Simulation summary

At the r2SCAN+rVV10 level, amorphous Ti45Ta38Ba17 oxide (remark: a learned potential made the glass; this method failed its lab check; its conductivities tend to be low) shows a κAF(100 K) of 0.351 W/m-K, a κAF(150 K) of 0.482 W/m-K, a κAF(200 K) of 0.579 W/m-K, a κAF(250 K) of 0.650 W/m-K, a κAF(400 K) of 0.768 W/m-K and a κAF(500 K) of 0.806 W/m-K.
At the r2SCAN+rVV10 level, a-La0.53Al0.41Zr0.06O1.53 (remark: a learned potential made the glass; this method failed its lab check; its conductivities tend to be low) shows a κAF(600 K) of 0.876 W/m-K.
According to r2SCAN+rVV10, a-Al0.65Hf0.19La0.16O1.595 (remark: a learned potential made the glass; this method failed its lab check; its conductivities tend to be low) has a κAF(600 K) of 1.12 W/m-K.
According to r2SCAN+rVV10, a-Nb0.78Si0.15Ti0.07O2.39 (remark: a learned potential made the glass; the cells have voids; this method failed its lab check; its conductivities tend to be low) has a κAF(100 K) of 0.375 W/m-K, a κAF(150 K) of 0.504 W/m-K, a κAF(200 K) of 0.594 W/m-K, a κAF(250 K) of 0.659 W/m-K, a κAF(400 K) of 0.774 W/m-K and a κAF(500 K) of 0.813 W/m-K.